Simulation summary

DFT-HSE06 run on tetragonal CsK2AgO2 (space group No. 139) finished: theoretical band gap = 2.77 eV
DFT-HSE06 run on Cs3TaS2Se2 (space group Fmm2), +2% biaxial strain in the (001) plane, other dimensions held finished: theoretical band gap = 3.39 eV
DFT-HSE06 run on InAl3As4 (space group Amm2), on the lattice of InAl3P4 finished: theoretical band gap = 1.65 eV
DFT-HSE06 run on B3N2As (space group P3m1), at 8 GPa finished: theoretical band gap = 0.00 eV
r²SCAN+D4 run on rhombohedral In5Al2P4As3 (space group No. 160) finished: theoretical band gap = 1.03 eV
r²SCAN50 run on orthorhombic CsAlSeS (space group No. 40) finished: theoretical band gap = 6.35 eV
DD-RSH-CAM run on rhombohedral tungsten ditelluride (space group No. 160) finished: theoretical band gap = 1.33 eV; vs lab value: WTe2 (1T'): band gap = 0.06 eV (monolayer, film, epitaxial, approximate, spin-orbit gap, STS and ARPES)
rSCAN run on TlSbF4 (space group C2), on the lattice of TlAsF4 finished: theoretical band gap = 4.13 eV